Calculations on N incorporated on the O sublattice (site 1 of 2) in O3 Sc1 Y1 in R32, No. 155 (1 in 18) with r2SCAN meta-GGA yield a lattice parameter a of 5.598 Å, a unit cell dimension c of 14.65 Å, a doped-site bond distance d_avg, averaged over the 4 nearest neighbours of 2.309 Å and a relative variation of the volume per atom of 0.817 %.
With GGA-PBEsol, we obtain for Ge4 S1 Se1 Te2 in Pm, No. 6 a lattice parameter a of 4.145 Å, a length of lattice vector b of 4.016 Å and a unit cell dimension c of 11.48 Å.
Calculations on C1 Si3 in P3m1, No. 156 with GGA-PBEsol yield a lattice parameter a of 3.373 Å and a unit cell dimension c of 5.905 Å.
Calculations on Ir1 O4 Rh1 in Cmmm, No. 65 with GGA-PBEsol yield a lattice parameter a of 6.310 Å, a length of lattice vector b of 6.363 Å and a unit cell dimension c of 3.122 Å.
Calculations on Li2 Si1 in R-3m, No. 166 with GGA-PBEsol yield a lattice parameter a of 4.333 Å and a unit cell dimension c of 18.43 Å.
Measurements on unstrained Sb (grey, rhombohedral, R-3m) find a = 4.308 Å. With GGA-PBEsol, we obtain for rhombohedral Sb in R-3m (under -1% of biaxial strain in the (0001) plane) a lattice parameter a of 4.281 Å and a unit cell dimension c of 11.17 Å.
Calculations on Sb incorporated on the Si sublattice in As4 Be2 Ge1 Si1 in I-4, No. 82 (1 in 5) with GGA-PBE yield a lattice parameter a of 5.441 Å, a unit cell dimension c of 10.93 Å, a doped-site bond distance d_avg, averaged over the 4 nearest neighbours of 2.672 Å and a relative variation of the volume per atom of 1.945 %.
With GGA-PBE, we obtain for S incorporated on the O sublattice (3-fold site) in Au2 O4 Si1 Zn1 in P-3m1, No. 164 (1 in 16) a lattice parameter a of 2.881 Å, a unit cell dimension c of 15.63 Å, a doped-site bond distance d_avg, averaged over the 3 nearest neighbours of 2.277 Å and a relative variation of the volume per atom of -2.817 %.
With GGA-PBEsol, we obtain for a two-dimensional crystal of Bi1 Sb1 Te3 a lattice parameter a of 4.286 Å, a length of lattice vector b of 7.453 Å and a thickness excluding van der Waals radii of 7.465 Å.
With GGA-PBE, we obtain for Mn incorporated on the Ni sublattice in CsCl-type NiGa (1 in 16) a lattice parameter a of 2.921 Å, a doped-site bond distance d_avg, averaged over the 8 nearest neighbours of 2.541 Å and a relative variation of the volume per atom of 0.266 %.
Calculations on Hf1 S4 Sn1 in Imma, No. 74 with GGA-PBEsol yield a lattice parameter a of 7.199 Å, a length of lattice vector b of 7.296 Å, a unit cell dimension c of 10.40 Å, a mass per unit volume of 5.171 g/cm³, a mean nearest-neighbour distance of 2.540 Å and a minimum interatomic distance of 2.526 Å.
Calculations on Br substituting for Te (next to 2 Na and 4 Sc) in NaLiSc2Te4 in P4/mmm (25% Br) with GGA-PBE yield a lattice parameter a of 5.997 Å, a unit cell dimension c of 5.764 Å, a doped-site bond distance d_avg, averaged over the 6 nearest neighbours of 2.960 Å and a relative variation of the volume per atom of -2.696 %.
Calculations on La incorporated on the Sr sublattice in O6 Sr2 Ti1 Zr1 in I4/m, No. 87 (1 in 6) with r2SCAN meta-GGA yield a lattice parameter a of 5.653 Å, a unit cell dimension c of 8.132 Å, a doped-site bond distance d_avg, averaged over the 12 nearest neighbours of 2.815 Å and a relative variation of the volume per atom of 0.316 %.
Calculations on Mn1 O4 V1 in Cmmm, No. 65 with GGA-PBEsol yield a lattice parameter a of 6.310 Å, a length of lattice vector b of 6.374 Å, a unit cell dimension c of 2.821 Å, a mass per unit volume of 4.972 g/cm³, a mean nearest-neighbour distance of 1.891 Å and a minimum interatomic distance of 1.885 Å.
With GGA-PBEsol, we obtain for Hf1 O4 V1 in I-4m2, No. 119 a lattice parameter a of 3.843 Å, a unit cell dimension c of 9.932 Å, a mass per unit volume of 6.644 g/cm³, a mean nearest-neighbour distance of 1.946 Å and a mean nearest-neighbour (NN) distance of hafnium for a coordination number of 6 of 2.054 Å.
With GGA-PBE, we obtain for Sn6Ge3PbSi2 in C2 a lattice parameter a of 13.99 Å, a length of lattice vector b of 6.279 Å, a unit cell dimension c of 8.863 Å, a mass per unit volume of 5.361 g/cm³, a mean nearest-neighbour distance of 2.674 Å and a β (conventional cell) of 108.3 deg.